According to DFT-PBEsol, a Fe<sub>Mn</sub> center in MnYbSb<sub>2</sub> (P4/nmm) (1 in 8) (remark: doubtful) has a net spin magnetisation per cell of 0.483 Bohr magnetons and a highest spin magnetic moment among all atomic sites of 3.233 Bohr magnetons.

At the PBEsol+SOC level, a Fe<sub>Bi</sub> center (3-fold site) in laitakarite (Bi<sub>4</sub>Se<sub>3</sub>) (25% Fe) (remark: doubtful: the moment doesn't fit the electron count, so bands are partly filled on this k-mesh) shows a net spin magnetisation per cell of 2.624 Bohr magnetons, a highest spin magnetic moment among all atomic sites of 2.689 Bohr magnetons and a maximum absolute site-resolved orbital moment m<sub>orb</sub> of 0.189 Bohr magnetons.

At the DFT-PBEsol level, a Cd<sub>Al</sub> center in monoclinic aluminum niobate (C2/m) (1 in 6) shows a net spin magnetisation per cell of 1 Bohr magnetons and a highest spin magnetic moment among all atomic sites of 0.281 Bohr magnetons.

At the DFT-r2SCAN level, a Ru<sub>Rh</sub> center (4-fold site) in AgRh<sub>3</sub>Sr<sub>2</sub>Sb<sub>4</sub> (P-4m2) (16.7% Ru) (remark: doubtful) shows a net spin magnetisation per cell of 1.233 Bohr magnetons.

According to r²SCAN+D3(BJ)-ATM, an As<sub>Te</sub> center in Li<sub>8</sub>N<sub>2</sub>Te (I4<sub>1</sub>md) (1 in 4) (remark: doubtful: the moment doesn't fit the electron count, so bands are partly filled on this k-mesh) has a net spin magnetisation per cell of 0.668 Bohr magnetons and a highest spin magnetic moment among all atomic sites of 0.090 Bohr magnetons.

At the DFT-r2SCAN level, a Ni<sub>Co</sub> center in CuCoF<sub>6</sub> (R-3) (1 in 4) (remark: doubtful) shows a net spin magnetisation per cell of 5.436 Bohr magnetons and a highest spin magnetic moment among all atomic sites of 3.077 Bohr magnetons.

According to DFT-PBEsol, Ni substituting for Co in Be4CoAl (F-43m) (1 in 8) (remark: doubtful: the moment doesn't fit the electron count, so bands are partly filled on this k-mesh) has a net spin magnetisation per cell of 0.551 Bohr magnetons and a highest spin magnetic moment among all atomic sites of 0.071 Bohr magnetons.

According to r²SCANh, a Sb<sub>Te</sub> center (10-fold site) in PbTl<sub>4</sub>Te<sub>3</sub> (I4/mcm) (16.7% Sb) (remark: doubtful) has a net spin magnetisation per cell of 0.500 Bohr magnetons and a highest spin magnetic moment among all atomic sites of 0.211 Bohr magnetons.

According to DFT-r2SCAN, a gold atom occupying a tellurium lattice site in beta-TeO₃ (12.5% Au) has a net spin magnetisation per cell of 1 Bohr magnetons and a highest spin magnetic moment among all atomic sites of 0.117 Bohr magnetons.

According to LDA+SOC, a Bi<sub>Sb</sub> center in PbSb2O6-type manganese antimonate (25% Bi) has a net spin magnetisation per cell of 9.976 Bohr magnetons, a highest spin magnetic moment among all atomic sites of 4.449 Bohr magnetons and a maximum absolute site-resolved orbital moment m<sub>orb</sub> of 0.001 Bohr magnetons.

At the DFT-r2SCAN level, an Al<sub>Ta</sub> center in M-type lutetium tantalate (1 in 4) shows a net spin magnetisation per cell of 2 Bohr magnetons and a highest spin magnetic moment among all atomic sites of 0.647 Bohr magnetons.

According to DFT-PBEsol, a V<sub>N</sub><sup>0</sup> center (site 1 of 3) in NbLaSr<sub>2</sub>N<sub>4</sub> (Pmn2<sub>1</sub>) (32-atom cell) has a net spin magnetisation per cell of 1 Bohr magnetons.